Compound; Symmetry; Case; Method; Remark; Result
Zr2GaC; R-3m; (11-20) surface, 9.9 Å film; r2SCAN; -; density of states within about 0.2 eV of the Fermi energy 0.588 states/eV per atom
(010) Y₂ScZr₃N₆ surface; C2/m; film thickness 9.8 Å; HSE06; -; density of states within about 0.2 eV of the Fermi energy 0.368 states/eV per atom
(10-10) Sc₃IrO surface; R-3c; film thickness 5.3 Å; HSE06; -; density of states within about 0.2 eV of the Fermi energy 0.499 states/eV per atom
(110) La₅AgIn₄ surface; P4/mmm; film thickness 5.2 Å; BEEF-vdW; -; density of states within about 0.2 eV of the Fermi energy 1.210 states/eV per atom
(10-10) In₅Sn surface; R32; film thickness 4.9 Å; HSEsol; doubtful; density of states within about 0.2 eV of the Fermi energy 0.336 states/eV per atom
(0001) Pt₃Pd surface; P6₃/mmc; film thickness 9.3 Å; LDA; doubtful; density of states within about 0.2 eV of the Fermi energy 1.892 states/eV per atom
(0001) Mg₄PdAu₂ surface; R-3m; film thickness 7.3 Å; HSE06; doubtful; density of states within about 0.2 eV of the Fermi energy 0.353 states/eV per atom
(10-10) Y₂RuFe₃ surface; P6₃/mmc; film thickness 4.4 Å; r2SCAN; -; "density of states within about 0.2 eV of the Fermi energy 0.788 states/eV per atom; DOS spin polarization near E_F -31.89 %; largest local magnetic moment (spin contribution) 2.967 μ_B"
Y3C2; R-3m; (11-20) surface, 9.0 Å film; vdW-DF3-opt2; -; density of states within about 0.2 eV of the Fermi energy 0.445 states/eV per atom
Fe8Ga; I4/mmm; (110) surface, 17.9 Å film; PBEsol; -; "density of states within about 0.2 eV of the Fermi energy 1.065 states/eV per atom; DOS spin polarization near E_F -0.94 %; largest local magnetic moment (spin contribution) 2.464 μ_B"
(10-10) Zr₃RuRh₂ surface; P-3m1; film thickness 4.0 Å; r2SCAN; -; density of states within about 0.2 eV of the Fermi energy 0.809 states/eV per atom
(11-20) MgYNi₂Si₂ surface; P-3m1; film thickness 6.0 Å; PBEsol; -; density of states within about 0.2 eV of the Fermi energy 0.648 states/eV per atom
Ni2CuGe4; R-3m; (10-11) surface, 9.8 Å film; r2SCAN; -; density of states within about 0.2 eV of the Fermi energy 0.316 states/eV per atom
Y2Ni6B; Fm-3m; -; PBEsol; doubtful: the average over energy may be far from the value at the Fermi level itself, and can even change the other way; density of states within about 0.2 eV of the Fermi energy 0.688 states/eV per atom
(110) NbO-type tungsten mononitride surface; -; film thickness 9.6 Å; PBEsol; -; density of states within about 0.2 eV of the Fermi energy 0.430 states/eV per atom
Pd4Au3In2; C2/m; (001) surface, 8.3 Å film; HSE06; doubtful; density of states within about 0.2 eV of the Fermi energy 0.274 states/eV per atom
Ca₂MgPt₂; Immm; -; r2SCAN; -; density of states within about 0.2 eV of the Fermi energy 0.393 states/eV per atom
PdPtGe; I-4m2; -; r2SCAN+SOC; -; "density of states within about 0.2 eV of the Fermi energy 0.280 states/eV per atom; average band velocity magnitude at E_F 9.637 10⁵ m/s"
(11-20) Ti₃Ru₄Zn surface; R-3m; film thickness 8.6 Å; r2SCAN; -; density of states within about 0.2 eV of the Fermi energy 0.693 states/eV per atom
Sc4Cu2ZnAl; R-3m; (11-20) surface, 7.0 Å film; HSE06; -; density of states within about 0.2 eV of the Fermi energy 0.661 states/eV per atom
AlP₃; R-3m; -; HSE12; -; density of states within about 0.2 eV of the Fermi energy 0.016 states/eV per atom
ruthenium triiodide; P-31m; -; rVV10; -; "density of states within about 0.2 eV of the Fermi energy 1.108 states/eV per atom; DOS spin polarization near E_F -26.90 %; largest local magnetic moment (spin contribution) 0.512 μ_B"
Mg2YPd; Cmcm; -; r2SCAN; -; density of states within about 0.2 eV of the Fermi energy 0.531 states/eV per atom
Sr₆Sb₃O₂; -; (101) thin film, slab thickness of about 15 Å, surface indexed in the ordered cell; vdW-DF2; -; density of states within about 0.2 eV of the Fermi energy 0.569 states/eV per atom
(001) NiHfAs₂ surface; Pnma; film thickness 13.0 Å; r2SCAN; -; density of states within about 0.2 eV of the Fermi energy 0.542 states/eV per atom
(101) VWSn surface; I4/mmm; film thickness 9.4 Å; HISS; -; density of states within about 0.2 eV of the Fermi energy 0.573 states/eV per atom
V3Cr; P4/mmm; (110) surface, 6.2 Å film; r2SCAN; -; density of states within about 0.2 eV of the Fermi energy 1.433 states/eV per atom
Zr₃PtNi₂Zn₃; P-62m; -; r2SCAN+rVV10; -; density of states within about 0.2 eV of the Fermi energy 0.651 states/eV per atom
(100) SrPdSi₃ surface; I4mm; film thickness 10.7 Å; LDA; doubtful; density of states within about 0.2 eV of the Fermi energy 0.370 states/eV per atom
Ag₅Al; Cmmm; -; PBEsol; -; density of states within about 0.2 eV of the Fermi energy 0.297 states/eV per atom
Ti₃Fe₂Ga; P4/mmm; -; PBEsol; -; "density of states within about 0.2 eV of the Fermi energy 0.683 states/eV per atom; G_VRH 71.87 GPa; Young's modulus (Voigt–Reuss–Hill average) 189.1 GPa; elastic tensor component C11 302.9 GPa; elastic tensor component C12 82.11 GPa; elastic tensor component C13 145.6 GPa"
Sc₆ZnBi₂; P-62m; -; r2SCAN+D3(BJ)-ATM+SOC; -; density of states within about 0.2 eV of the Fermi energy 1.216 states/eV per atom